DFT results

With HSE12s, we obtain for a (010)-oriented surface of ZnAgAu6Ba2 in No. 12 (13.8 Å thick) a DOS near E_F (about ±0.2 eV) of 0.281 states/eV per atom.
With WC, we obtain for a (10-10)-oriented surface of Cu4Sc3Si2 in No. 189 (16.4 Å thick) a DOS near E_F (about ±0.2 eV) of 0.568 states/eV per atom.